r²SCAN+rVV10 gives 4H-SiC(11-20) with 0.9 HCl nm⁻² adsorbed on the initially clean surface (simulation cell with a 1.07 nm² cross-section parallel to the surface) (remark: from a provisional projection) an average ICOHP of the H-C bonds for added H coordinated to 1 C of -7.93 eV and an average covalent bond order ICOBI between H and C for newly added H bonded to 1 C of 0.89. r²SCAN+rVV10 with HSE06 band edges predicts that a Hf-on-Pb substitution in galena (PbS) (Δμ_i = 0 for all elements, relative to the elemental phases) (remark: not checked against measurements) has a defect formation enthalpy with the Fermi energy at midgap of -2.98 eV and a stable charge state q at midgap E_F of 2 e. HSE06 on r²SCAN geometries predicts that an O atom (bonded to 1 In and 2 Ga; 2.70 Å from the defect) at an O vacancy (charge +2; the missing O was bonded to 1 In, 1 Ga and 1 Zn; nearest metals Zn at 1.8 Å, In at 2.3 Å, Ga at 2.5 Å, Ga at 3.5 Å and In at 4.0 Å) in amorphous InGaZnO4 of low density (5.24 g/cm³) (remark: such values missed their lab check; a learned potential made the glass; includes a lasting rearrangement of the glass) has a C_Q (e²qQ/h) of ¹⁷O of 4.64 MHz. DD-RSH-CAM predicts that interstitial Mg in rhombohedral BaTiO3 [R3m] (remark: this charge state isn't settled) has a nearest-neighbour Mg–O distance, charge state +2 of 1.92 angstrom and a nearest-neighbour Mg–O distance, charge state +1 of 1.91 angstrom. PBEsol on HSE06 geometries gives a substitutional Mg dopant paired with a substitutional Sn dopant in C [Fd-3m, no. 227] (charge +1, spin 1/2, about Cs symmetry, nucleus: C with 4 C at 1.52 to 1.55 Å, 2.37 Å from the atom with the most spin, mean of 4 alike) an isotropic HFCC for ¹³C of 5.78 MHz, a b(¹³C) (where A∥ = a + 2b) of 2.21 MHz and an atomic spin population (Voronoi partitioning) of 0.015 electrons. ωB97M-V/C-PCM//B3LYP-D4 gives the aqueous cleavage of the B-N bond of B(NH₂)₂-NHB(NH₂)₂ (a cluster model of boron nitride) by water (extra explicit H2O: 3, medium: pure water, path: associative, not the lowest found) (remark: this method missed its lab check) a Gibbs energy of activation at 25 °C taken as the largest increase from the reactants or any preceding minimum of 102.5 kJ/mol. optB86b-vdW on r²SCAN geometries gives Cu migration by the vacancy mechanism in Ru2Al3 [I4/mmm] (on Ru's site, paired with a vacancy of Ru) (remark: not checked against measurements; an upper bound; activation energies built on it missed their lab check) an activation energy for migration within the (001) plane of 3.18 eV, an upper bound on the 3D migration barrier of 6.01 eV and an energy of the highest solute–vacancy exchange transition state above the lowest-energy solute–vacancy pair of 2.13 eV. r²SCAN+rVV10 gives the reaction CoCp(CO)2 → Co(C5H5)(CO)* + CO* (dissociative adsorption) on bare Ag(111) facet (cell cross-section 1.15 nm² parallel to the surface) (remark: not checked against measurements) an adsorption energy before reaction (negative if bound) of -0.79 eV, a reaction energy from separated reactants to product of -0.20 eV and an energy change from the separated reactants to the product, at the best site located of -0.29 eV. rev-vdW-DF2 gives SiHCl₂ on Si-terminated tetragonal WSi₂(112) with 14.5 preadsorbed Si atoms/nm² (1.24 nm² of surface per periodic cell) (remark: this method missed its lab check on clean surfaces; an adsorbed state may be short-lived; the search may have missed a lower arrangement of the layer) a formation energy referenced to gas-phase HCl, SiH₄ and H₂ of -2.66 eV and an adsorption energy relative to that on the clean surface (positive = destabilized) of -0.02 eV. PBE0-D3(BJ)//ωB97X-D3(BJ) predicts that an intermediate of the gas-phase ligand exchange PtF6 + SiH3N(CH3)2 → Pt(N(CH3)2)F5 + SiH3F (triplet, whose only reacting bonds are the old Pt-F and the new Si-F) (remark: not checked against measurements; strong spin-orbit coupling is left out) has an enthalpy relative to the separated reactants at 298 K of -249.0 kJ/mol. ωB97M-V/C-PCM//B3LYP-D4 predicts that Si-Ge bond breaking by HF₂⁻(aq) in SiGe modeled as a SiH₂(OH)-Ge(SiH₃)₃ cluster (3 additional explicit H₂O, etchant at 1 mol L⁻¹, associative reaction path) (remark: this method missed its lab check; the change with temperature is unreliable; rough, as its top isn't a saddle; ωB97M-V's barriers for Ge and SiGe are far above those from measured etch rates) has a log10 of the pseudo-first-order Eyring rate constant per bond in s⁻¹ at 80 °C and 1 mol/L etchant of 5.4. r²SCAN-D4/SMD//B3LYP-D4 with 12 explicit outer waters predicts that the reaction [Pt(NH₃)(OH)₄(H₂O)] + NH₃ ⇌ [Pt(NH₃)₂(OH)₄] + H₂O in aqueous solution (remark: not checked against measurements, and ωB97M-V/SMD's mean absolute error on binding constants is 2.5 log units) has a log K at 25 °C of 8.9. HSE06 predicts that an In-on-Sn substitution paired with a Nb-on-Sn substitution in rutile SnO₂ (charge +1, spin 1/2, about Cs symmetry, nucleus: Sn with 6 O at 2.05 to 2.08 Å, 4.77 Å from the atom with the most spin, mean of 2 alike) (remark: the isotropic part lacks core polarization) has a ¹¹⁹Sn isotropic hyperfine parameter of 17.1 MHz and an axial component b of the tin-119 hyperfine tensor (A∥ = A_iso + 2b) of -0.88 MHz. r2SCAN gives RuSi [Pm-3m, no. 221] (relaxed [100] tensile loading at a fixed hydrostatic pressure of −2 GPa, stress and strain measured from equilibrium at that pressure) (remark: past the first instability in r2SCAN) a volume change at 8.8% tensile strain of 4.6 %, a volume change at 10% tensile strain of 5.0 %, a volume change at 10.9% tensile strain of 5.2 %, a volume change at 12.5% tensile strain of 5.4 % and a volume change at 15% tensile strain of 5.6 %. HSE06 on r²SCAN+rVV10 geometries predicts that wurtzite AlN with Li on 12.5% of the cation sites and V on 12.5% of the cation sites (stress-free, one quasi-random Al36Li6V6N48 cell, uniform polarization reversal through the layered hexagonal structure) (remark: a structure wasn't relaxed in its final electronic state; a structure has almost no gap, so the k-mesh may be too coarse; an electronic state is unsure) has a calculated bandgap energy (at the transition state) of 0.66 eV. RPBE on r²SCAN geometries predicts that vacancy-mediated Re diffusion in AlTa₂C [P6₃/mmc, no. 194] (on the Al sublattice, in a pair with one Al vacancy) (remark: the same calculation in r2SCAN missed its lab check; diffusion in real samples may be far faster) has an activation energy for diffusion including the vacancy formation energy relative to bulk aluminum of 4.01 eV.